Formula  Case  Functional  Remark  Harmonic ΔG_ads at 200 °C, 10 Pa [eV]  Harmonic ΔG_ads at 300 °C, 10 Pa [eV]  Harmonic ΔG_ads at 400 °C, 10 Pa [eV]
Hacac adsorbed on Al/Cu-terminated η2-CuAl(001) (axes b < c < a)  Hacac: acetylacetone (enol)  r2SCAN+rVV10//rev-vdW-DF2  the same calculation in rev-vdW-DF2 missed its lab check on binding energies  -1.05  -0.74  -0.43